Calculated properties

H transfer from adsorbed CH3CH2OH to the surface, leaving adsorbed CH2CH2OH, on Ru(0001) already bearing 1.9 MeCp ligands per square nanometer (1.59 nm² surface supercell) was studied in optB88-vdW//rev-vdW-DF2 (remark: the same calculation in rev-vdW-DF2 missed its lab check on clean surfaces' barriers; any barrier to entering the layer is left out), where its apparent activation barrier, referenced to the gas-phase reactant equals 0.21 eV.
Within r2SCAN+rVV10//rev-vdW-DF2, the surface reaction HCOOH* → HCO* + OH* on Rh(111) precovered with 1.9 (EtCp)/nm² (1.57 nm² surface supercell) (remark: the same calculation in rev-vdW-DF2 missed its lab check on clean surfaces' barriers; any barrier to entering the layer is left out; the slab's lower magnetic state isn't used) is found to have an apparent activation barrier, referenced to the gas-phase reactant of -0.48 eV.
the reaction Mo((CH3)3CN)2Cl2* → Mo((CH3)3CN)2Cl* + Cl* on Mo(110) precovered with 14.3 Zn per nm² (1.75 nm² surface supercell) was studied in rev-vdW-DF2 (remark: this method missed its lab check on clean surfaces' barriers), where its apparent activation barrier, referenced to the gas-phase reactant equals -1.38 eV.
the reaction IrCp(CO)2* → IrCp(CO)* + CO* on Ir(211) precovered with 7.7 CO per nm² (1.82 nm² surface supercell) was studied in RPBE//rev-vdW-DF2, where its apparent activation barrier, referenced to the gas-phase reactant equals 0.80 eV and its transition-state energy relative to that on the clean surface, both referenced to the gas phase equals 3.41 eV.